## Y4Ni3Ru (P4/mmm, no. 123)
DFT (r2SCAN) results
formation energy from the elements: -0.3 eV per atom

## Na3LiMn2O6 (C2/m)
r2SCAN+U results
formation energy from the elements: -2.0 eV per atom

## NdMg2Ag (Fm-3m, no. 225)
DFT (r2SCAN) results
formation energy from the elements: -0.1 eV per atom

## ZrFe4Ge6 (I-42m)
DFT (r2SCAN) results
formation energy from the elements: -0.1 eV per atom